First-principles data

BEEF-vdW on rev-vdW-DF2 geometries run on bare Ir(111), ordered monolayer of the phosphonic acid C6H7O3P (R-PO(OH)2 → RPO3H* + ½ H2, R = phenyl), 5.24 molecules per nm², 2 per cell (remark: not checked against measurements; a thicker slab probably binds a little more strongly) finished: energy change per molecule on reaction of the gas with the uncoated surface (negative if energy is released) = -0.67 eV
PBEsol ΔSCF on r2SCAN+rVV10 geometries run on hydroxylated anatase TiO₂(001) at a terminal OH coverage of 4.7 nm⁻², Ta atom (in C8H24N4Ta; bonded to 4 N, and to O of the surface) of the adsorbed product of the step O-H* + Ta(NMe2)5 → O-Ta(NMe2)4* + HNMe2, coverage = 0.78/nm2 (remark: its lab check passed, but had no case like this; the real surface's full reconstruction is left out; its calibration, in a metal, may not carry over; the product may have lower forms; less sure for a transition metal in a compound) finished: Ta 4f7/2 BE (vs. E_vac of the adsorbate-free surface, one-point calibration to experiment) = 29.96 eV
RPBE//rev-vdW-DF2 run on SiH2Cl adsorbed on Si-terminated IrSi(011) (axes b < a < c) precovered with 4.4 PF3 per nm², slab cell with a surface area of 1.57 nm² (remark: the same calculation in rev-vdW-DF2 missed its lab check on clean surfaces) finished: formation energy E_f with respect to gaseous SiH₄, HCl and H₂ = -0.03 eV, ΔE_ads relative to the clean surface (positive = weaker adsorption) = 1.61 eV
rev-vdW-DF2//r2SCAN+rVV10 run on otherwise H-passivated Si(001)-(2 × 1) surface, reaction Si(SiH3)4(g) → Si(SiH3)3* + SiH3* (dissociative adsorption) at the two atoms of one dimer (bare Si and bare Si), A_cell = 2.36 nm² (remark: r2SCAN+rVV10 missed its lab check on barriers) finished: E_a (from the adsorbed state) = 0.45 eV, E_TS relative to the separated reactants = -0.19 eV, reverse barrier = 2.56 eV, overall kinetic barrier (largest E_later − E_earlier over all pairs of states) = 0.45 eV
DFT-PBEsol run on Cu (copper) [#225], ordered substitutional alloy with Ge occupying 1/16 of the Cu sites, Cu₁₅Ge (neutral, Im-3m), loaded in tension along [110] with the transverse and shear stresses relaxed finished: tensile stress (true) at 8.1% extension = 4.92 GPa, tensile stress (true) at 8.8% extension = 4.75 GPa, tensile stress (true) at 10% extension = 4.32 GPa
r2SCAN+rVV10//rev-vdW-DF2 run on the reaction Cu(P(CH3)3)(acac)* → Cu(acac)* + P(CH3)3* on Al-terminated θ-CuAl2(001) precovered with 1.6 acac per nm², 1.83 nm² cell, acac: acetylacetonate (remark: the same calculation in rev-vdW-DF2 missed its lab check on clean surfaces' barriers; the saddle has no imaginary mode on a rigid slab; the surface itself rearranges; any barrier to entering the layer is left out) finished: TS energy vs. gas-phase reactant = -3.15 eV
LAK on r2SCAN geometries run on amorphous In-Ga-Zn-O (In:Ga:Zn = 10:1:1), O atom (of those within 4 Å) whose 1s level changes most at an O vacancy (charge +2) (remark: such values missed their lab check; a learned potential made the glass; some sites aren't minima in HSE06; some sites include a lasting rearrangement of the glass) finished: ¹⁷O C_Q magnitude (mean of the 8 sites with 3 In and 1 Zn neighbors) = 2.34 MHz, ⟨abs(C_Q)⟩ of ¹⁷O over 10 sites bonded to 4 In = 2.28 MHz
HSE06 on r2SCAN geometries run on amorphous In-Ga-Zn-O (In:Ga:Zn = 5:1:3), O atom (bonded to 2 In and 2 Zn; 2.53 Å from the defect) at interstitial H (charge -1; as H on metal; nearest metals Zn at 1.7 Å, In at 1.9 Å, Zn at 2.5 Å, Ga at 2.9 Å and In at 3.2 Å) (remark: such values missed their lab check; a learned potential made the glass; usually not the lowest form at this charge) finished: C_Q (e²qQ/h) of ¹⁷O = 3.99 MHz
r2SCAN+rVV10 run on vitreous GeSe, reaction Ge-Se + H2 → Ge-H + H-Se of one molecule with one Ge-Se bond, at one 2.38 Å bond picked as typical, with the attacked Ge bonded to 2 Se and 2 Ge, and the leaving Se to 2 Ge at an angle of 105° to the bond, with the molecule beside it, before it reacts (remark: a learned potential made the glass) finished: separation between the Ge under attack and the departing Se = 2.38 angstrom, Ge–H distance (attacked atom to the molecule's attacking atom) = 2.91 angstrom, H···H distance (attacking atom of the molecule to transferred atom) = 0.75 angstrom, r(leaving Se···transferred H) = 2.62 angstrom
r2SCAN on HSE06 geometries run on 4H-carborundum [#186], Be-Be pair (BeSi–BeSi), 4H polytype, charge -1, spin 1/2, on the hexagonal site of Si and the hexagonal site of Si, about C1 symmetry, nucleus: Si with 4 C at 1.84 to 1.93 Å, 1.87 Å from the atom with the most spin (remark: the isotropic part lacks core polarization) finished: ²⁹Si a_iso = 23.4 MHz, anisotropic ²⁹Si hyperfine constant b (A∥ = a + 2b) = -0.85 MHz
RPBE//rev-vdW-DF2 run on Al(C₂H₅)₃/Al-terminated Al₃Ta(110) with an I precoverage of 5.0 nm⁻², slab cell with a surface area of 1.4 nm² (remark: the same calculation in rev-vdW-DF2 missed its lab check on clean surfaces; an adsorbed state may be short-lived) finished: E_ad (negative = bound) = 0.29 eV
DFT (r2SCAN) run on W [Pm-3n], Zn migration by the vacancy mechanism, on W's site, paired with a vacancy of W finished: q_Bader(Zn) at the transition state = -0.15 e, magnetic moment of Zn at the transition state = 0 Bohr magnetons, relaxation volume at the saddle point = -8.5 Å^3, d_min(Zn-W) at the TS = 2.54 angstrom
transition-state theory on RPBE with PBEsol's prefactor run on a single Ru adatom at an A step (with a square microfacet), with Si in every third site of its edge, of Ru(0001) (remark: the same calculation in r2SCAN+rVV10 missed its lab check on barriers; functionals disagree on its spin; the added element's arrangement is assumed) finished: jump rate per path over the step edge to the lower terrace at 25 °C = 6.8 s⁻¹, jump rate per path over the step edge to the lower terrace at 100 °C = 1400 s⁻¹, jump rate per path over the step edge to the lower terrace at 250 °C = 660000 s⁻¹, jump rate per path over the step edge to the lower terrace at 400 °C = 1.9e+07 s⁻¹
r2SCAN on HSE06 geometries run on m-hafnium(IV) oxide, Ta-Y pair (TaHf–YHf), charge -1, spin 1/2, about C1 symmetry, nucleus: O with 1 Hf at 2.00 Å, 1 Ta at 2.02 Å and 1 Y at 2.28 Å, 2.02 Å from the atom with the most spin finished: eQV_zz/h at the ¹⁷O nucleus = -1.78 MHz, site spin magnetisation (Voronoi-cell integration) = 0.038 electrons
rev-vdW-DF2//r2SCAN+rVV10 run on fluorinated monoclinic ZrO2(-111), with 18.0 F per nm², ligand transfer F* + SnCl4 → Cl* + SnFCl3, which hands Cl to a top Zr atom (originally bonded to 5 F and 3 O), 1.33 nm² cell (remark: not checked against measurements; the starting site has a lower form; the surface is metastable, as it has a lower form) finished: most strongly bound state energy found, relative to the isolated reactants = -0.30 eV
rev-vdW-DF2 run on Hf(MeCp)2Me(OMe) adsorbed on bare β-Mo2N(001), adsorbed as the whole molecule, 0.69 per square nanometre (remark: the same calculation in r2SCAN+rVV10 missed its lab check; partly dissociated, with a bond stretched by over 18%; the surface is metastable, as it has a lower form) finished: energy of adsorption, negative when adsorption is favorable = -2.58 eV
HSE06 on r2SCAN geometries run on amorphous In-Ga-O with In:Ga = 3:1, O atom (bonded to 3 In and 1 Ga; 2.86 Å from the defect) at an O vacancy holding one H (charge +1; as H on metal; the missing O was bonded to 4 In; nearest metals In at 2.2 Å, In at 2.4 Å, In at 2.6 Å, In at 2.7 Å and Ga at 2.9 Å) (remark: such values missed their lab check; a learned potential made the glass) finished: C_Q (e²qQ/h) of ¹⁷O = 3.66 MHz
r2SCAN+rVV10 run on OH/H-terminated AlN(10-10) (one OH on each surface Al, one H on each surface N), band of the bend of OH bonded to Al (mixed with the Al-O stretch of OH bonded to Al; 4 modes per cell) at the reacting site before the step O-H* + MoO2Cl2 → O-MoO2Cl* + HCl, 0.9 nm² per periodic cell (remark: not checked against measurements) finished: IR intensity per cell from the dynamic dipole normal to the surface = 31 km/mol
DFT (r2SCAN) run on HfZrO₄ (hafnium zirconate) [#7], Ga-vacancy pair (GaHf–VO), polar orthorhombic polymorph, (001) planes occupied alternately by hafnium and zirconium, defect of net charge -3 at the oxygen position 2.04 to 2.14 Å from 2 Hf and 2.17 Å from 1 Zr finished: Bader charge on a single Zr atom at 3.9 Å from the defect centre = 2.64 e, Bader charge on a single Hf atom at 4.0 Å from the defect centre = 2.65 e
DFT (r2SCAN) run on zinc blende GaN with Be on 25% of the cation sites and Hf on 25% of the cation sites, stress-free, one quasi-random Ga24Be12Hf12N48 cell (remark: the same calculation in HSE06 missed its lab check) finished: calculated bandgap energy (counting any defect levels) = 2.52 eV
DFT (r2SCAN) run on amorphous In-Ga-Zn-O (In:Ga:Zn = 3:1:1), In atom (bonded to 5 O; to 6 O without the defect; 3.34 Å from the defect) at interstitial H (charge +1; as a hydroxyl; nearest metals In at 2.6 Å, In at 2.6 Å, In at 2.6 Å, Ga at 2.7 Å and In at 2.8 Å) (remark: such values missed their lab check, which had only other elements; a learned potential made the glass; includes a lasting rearrangement of the glass) finished: indium-115 quadrupolar coupling C_Q = -324 MHz, electric-field-gradient (EFG) asymmetry η = 0.72
RPBE run on Si adatom on Ni/Si-terminated δ-Ni2Si(001), bulk-truncated surface, most stable termination (remark: the same calculation in r2SCAN missed its lab check on pure metals' adatoms; its lowest form is Ni vacancy plus Si adatom plus Ni adatom; this ideal face wouldn't be stable in equilibrium) finished: E_m (∥ [010]) = 0.50 eV, E_f + E_m, diffusion ∥ [010], stoichiometric, 300 °C = 1.22 eV, migration energy in the [010] direction referenced to the lowest metastable state on the path = 0.49 eV, E_TS − E(unreconstructed defect) for migration along [010] = 0.46 eV, migration barrier perpendicular to [010] = 0.68 eV, total activation energy of diffusion (E_form + E_mig), direction perpendicular to [010], stoichiometric crystal at 300 °C = 1.41 eV
B2GP-PLYP-D3(BJ)//ωB97X-D3(BJ) run on gaseous CoCp(CO)(py)⁻, doublet, anion of: carbonyl(cyclopentadienyl)(pyridine)cobalt finished: electronic spin-state splitting E_quartet − E_doublet = 0.15 eV
r2SCAN ΔSCF on r2SCAN+rVV10 geometries run on bare hexagonal La2O3(0001), O atom (in CHO2; bonded to C, and to La of the surface; accepting an H bond from O) of reacted HCOOH (split into CHO2 (on La) and H (on O)), coverage 0.83 per nm² (remark: not checked against measurements; other products may be lower; a little less sure, as it converged slowly) finished: E_B(O 1s) − E_B(O 1s, O bonded to C in HCOOH gas) = -2.48 eV, final-state component ΔE_final of the O 1s shift from O bonded to C in HCOOH gas = -1.93 eV
LAK on r2SCAN geometries run on amorphous In-Zn-O with In:Zn = 5:1, O atom (bonded to 3 In; 2.70 Å from the defect) at an O vacancy (charge +2; the missing O was bonded to 3 In; nearest metals In at 2.3 Å, In at 2.4 Å, In at 2.4 Å, In at 3.2 Å and In at 3.5 Å) (remark: such values missed their lab check; a learned potential made the glass) finished: C_Q (e²qQ/h) of ¹⁷O = -2.65 MHz
r2SCAN+rVV10 run on α-cristobalite SiO2(101) with 4.9 single silanols per nm², gain peak (mostly the symmetric C-H stretch of CH2 bonded to two C; the higher in wavenumber of 2 such) in the infrared difference spectrum (after less before, reacting groups only, field normal to the surface, 20 cm-1 line width) of the step O-H* + Ir(EtCp)(cod) → O-Ir(cod)* + EtCpH (cod = 1,5-cyclooctadiene), 1.6 nm² cell (remark: such values missed their lab check in r2SCAN+rVV10; the product may have lower forms) finished: ν̃_harm = 3032 cm⁻¹
PBEsol on r2SCAN geometries run on Co atom inserted into amorphous Na₂Si₂O₅, total charge +2, sample mean over the set of cells (remark: not checked against measurements; a learned potential made the glass; a lower path may be missing) finished: barrier for 10 Å migration out of its deepest site = 2.06 eV
hybrid DFT (HSE06) run on interstitial H near the Al₂O₃/Si(001) interface, 0.8 Å into the Si from interface 1, the upper (001) face of Si against Al2O3, bonded to 1 O at charge +1, bonded to 1 Si at charge -1 (remark: one site in one model; its rebonding leaves an atom further out short of a bond) finished: net spin moment of the cell at charge -1 = 0.00 Bohr magnetons, d_min of the H atom (bond to Si, q = -1) = 1.563 angstrom, IAO-based partial atomic charge on H at total charge -1 = -0.17 e
r2SCAN+rVV10 run on initially clean α-Al₂O₃(1-102) surface with 8.2 O atoms per nm² each replaced by 2 F, reaction O(surface) + 2 HF(g) → 2 F(surface) + H2O(g), 1.22 nm² slab cell (remark: not checked against measurements; a rebuilt layer, which a real surface needn't reach) finished: mean ΔE_rxn from zero up to this coverage = -2.23 eV, mean ΔE_rxn from 6.6 nm⁻² up to this coverage = -2.16 eV
RPBE on r2SCAN geometries run on TiSi2 [Cmcm], Li on Ti's site (remark: not checked against measurements) finished: solution energy of Li relative to bulk Li and bulk Ti = 2.02 eV
HSE06 on r2SCAN geometries run on melt-quenched amorphous InGaZnO₄ (quench rate 3 K/ps), Ga atom (bonded to 5 O; 3.66 Å from the defect) at an O vacancy holding one H (charge -1; as H on metal; the missing O was bonded to 2 Ga and 2 Zn; nearest metals Ga at 1.6 Å, Zn at 1.7 Å, Zn at 2.0 Å, Ga at 2.5 Å and Zn at 3.4 Å) (remark: such values missed their lab check; a learned potential made the glass; it may ionize in a larger cell; metals trap two of the electrons, and in HSE06 such forms are almost never as stable as charge +1) finished: nuclear quadrupole coupling constant C_Q of ⁷¹Ga = 6.0 MHz
hybrid DFT (HSE06) run on near-interfacial V_O defect containing 2 added H atoms, a-HfO₂ on a-SiO₂, 1.2 Å into the a-HfO₂ from interface 1 (remark: one site in one model; not checked against measurements) finished: total binding energy with respect to 2 isolated H atoms (positive = stable), with the charge state held at 0 = 5.77 eV, binding energy of 2 H relative to free atoms (positive = bound), with the Fermi level at the conduction band minimum of amorphous HfO₂ = 5.77 eV